{"compound": "monoclinic hafnium oxide", "space_group": "#14", "system": "Sr_Hf-Li_i associate, charge 0, spin 1/2, about C1 symmetry, nucleus: O with 3 Hf at 2.03 to 2.13 Å, 2.77 Å from the atom with the most spin", "method": "DD-PBE0 on HSE06 geometries", "remark": "this charge is never the stable one", "¹⁷O isotropic hyperfine coupling constant [MHz]": -3.39, "electron–nuclear dipolar coupling constant T for ¹⁷O (A∥ = A_iso + 2T) [MHz]": -3.38, "Voronoi spin population of the atom [electrons]": 0.018}
{"compound": "alpha-Al2O3", "space_group": "R-3c", "system": "Ca on Al's site next to Si on Al's site, charge +2, spin 1, about C1 symmetry", "method": "PBEsol on HSE06 geometries", "sum of Al atomic spin populations [electrons]": -0.01, "sum of Ca atomic spin populations [electrons]": 0.03, "sum of O atomic spin populations [electrons]": 1.98, "sum of Si atomic spin populations [electrons]": 0.00}
{"compound": "otherwise pristine GaP(110) surface", "system": "reaction H* + H* → H2(g) (recombinative desorption) at two top atoms that face each other across a trough (Ga-H and P-H), in-plane supercell area of 1.25 nm²", "method": "rev-vdW-DF2//r2SCAN+rVV10", "remark": "not checked against measurements", "E(separated products) − E(initial state) [eV]": 0.04}
{"compound": "the reaction SiH2Cl2* → SiH2Cl* + Cl* on Si-terminated C54-TiSi2(111) precovered with 5.9 I per nm²", "system": "1.36 nm² cell", "method": "rev-vdW-DF2", "remark": "this method missed its lab check on clean surfaces' barriers; the layer has a lower arrangement that the search missed; the surface itself rearranges; counts from the reactant's rearranged layer; the saddle is mainly another motion than the bond's breaking", "ETS − E(gas-phase reactant) [eV]": 0.86}
{"compound": "4H-SiC:Bi (P63mc, 0.781% of C sites, [Bi] = 3.8×10²⁰ cm⁻³)", "system": "periodic supercell, dopant charge state q = 0, h site next to 4 Si, undoped r2SCAN cell parameters, site point group 3m, SOC not included", "method": "LAK on r2SCAN geometries", "remark": "not checked against measurements; another form is close in energy, and other methods may prefer it; its carriers are neither clearly free nor bound", "calculated centroid of the second-lowest majority-spin impurity band in the band gap, measured from the valence band maximum [eV]": 2.91, "calculated onset of the second-lowest majority-spin impurity band in the band gap above the VBM [eV]": 2.51, "calculated top of the second-lowest majority-spin impurity band in the band gap, measured from the valence-band maximum [eV]": 3.21, "filling fraction of the second-lowest in-gap impurity band in the majority-spin channel [%]": 78, "Bi projection of the second majority-spin impurity band up from the bottom of the gap [%]": 6, "percentage of the second-lowest-energy majority-spin dopant-induced gap band residing on atoms next to bismuth [%]": 19}
{"compound": "Bi/Sc co-doped BaTiO3 perovskite (1 Bi replacing Ba and 1 Sc replacing Ti per 8 f.u.)", "system": "SQS, no configurational averaging, zero stress, space group: R3m", "method": "LDA", "remark": "not checked against measurements", "calculated VBM–CBM gap [eV]": 2.4}
{"compound": "the fifth transition state in the aqueous cleavage of the In-P bond of In(OH)2(H2O)-PH2 (a cluster model of InP) by acetic acid", "system": "3 further explicit waters, etchant at 1 mol/L, a path on which the metal first binds the new group; at this point: In-P breaks", "method": "ωB97M-V/SMD//B3LYP-D4", "Wiberg index of the scissile In–P bond to the leaving group": 0.09, "IAO atomic charge at the In centre [e]": 1.56, "intrinsic atomic orbital (IAO) charge of the departing phosphorus [e]": 0.07}
{"compound": "amorphous indium gallium zinc oxide with an atomic ratio of In:Ga:Zn = 5:1:3", "system": "In atom (bonded to 5 O; 3.99 Å from the defect) at an O vacancy holding one H (charge -1; as H on metal; the missing O was bonded to 4 In; nearest metals In at 1.8 Å, In at 1.9 Å, In at 2.1 Å, In at 2.8 Å and Ga at 3.7 Å)", "method": "LAK on r2SCAN geometries", "remark": "such values missed their lab check, which had only other elements; a learned potential made the glass; it may ionize in a larger cell; metals trap two of the electrons, and in HSE06 such forms are almost never as stable as charge +1", "quadrupole coupling constant C_Q of ¹¹⁵In [MHz]": 270}
{"compound": "Ni3Si", "space_group": "Pm-3m", "system": "Li migration by the vacancy mechanism, on Ni's site, paired with a vacancy of Ni", "method": "r2SCAN", "Bader charge of Li in the lowest-energy configuration [e]": 0.82, "magnetic moment of the lithium atom in the minimum-energy configuration [μB]": 0, "defect relaxation volume in the ground state [Å^3]": -2.3, "shortest Li-Ni distance in the lowest-energy state [angstrom]": 2.38, "shortest Li-Si distance in the lowest-energy state [angstrom]": 2.50}
{"compound": "α-cristobalite SiO2(101) with 4.9 single silanols per nm²", "system": "band of the Zn-O stretch of OH bonded to Zn (mixed with the Zn-O stretch of O bonded to Si and Zn; motion of the slab's own bonds; one mode per cell) at the reacting site before the step Zn-O-H* + Hf(NMe2)4 → Zn-O-Hf(NMe2)3* + HNMe2 (earlier: ZnMe2 binds at O-H and loses Me as CH4, then H2O replaces the grafted group's Me with OH, releasing CH4), 1.6 nm² cell", "method": "rev-vdW-DF2", "remark": "such values missed their lab check in r2SCAN+rVV10; less sure, as it couples to atoms that were held", "harm. freq. [cm⁻¹]": 649}
{"compound": "Sn on B's site beside O on N's site in free-standing monolayer h-BN", "method": "HSE06", "remark": "such sites, shapes and spins missed their lab check", "Bader charge on Sn (q = -1) [e]": 0.57, "nearest-neighbour O–B distance in charge state -1 [angstrom]": 1.38, "Bader charge on O (q = -1) [e]": -1.65}
{"compound": "the reaction RhF6* → RhF5* + F* on Rh(111) precovered with 9.9 Si per nm²", "system": "1.01 nm² cell", "method": "RPBE//rev-vdW-DF2", "remark": "an adsorbed state may be short-lived; it may split as it lands; further bonds break past the saddle", "activation barrier relative to the adsorbed reactant [eV]": 0.02}